Computed values

gaseous Pd(NH2)(hfac) (name: amido(hexafluoroacetylacetonato)palladium) was studied in ωB97M-V//ωB97X-D3(BJ), where its nitrogen 2p content of the orbital containing the added electron in the relaxed negative ion equals 52 %, its palladium 4d content of the orbital containing the added electron in the relaxed negative ion equals 34 %, its oxygen 2p content of the orbital containing the added electron in the relaxed negative ion equals 4 %, its contribution from outside the free atoms' occupied shells to the extra electron's orbital in the optimised anion equals 5 % and its RMS orbital radius of the additional electron in the relaxed negative ion equals 1.7 angstrom.